- Cu3Au-type Pt3Cr, (3 1 1) face, slab thickness = 7.0 Å: GGA-PBEsol work function 5.19 eV